First-principles data

| crystal | space group | system | theory | remark | result |
|---|---|---|---|---|---|
| hexagonal Ga2PtMg6 | #189 | - | r²SCAN+D3(BJ) | doubtful | near-Fermi-level density of states (DOS, window half-width ≈ 0.2 eV) 0.318 states/eV per atom |
| tetragonal MoTi4C4 | #87 | - | r2SCAN | - | cell volume per atom 11 Å3/atom |
| (0001)-oriented hexagonal PdPt3 surface | #194 | 4.6 Å film | EAM (force field) | - | surface energy γ 2.0 J/m² |
| chalcopyrite-type SnZnP2 | - | Mo_Zn, 1 in 8 | PBEsol | - | substitution energy E_sub 1.8 eV |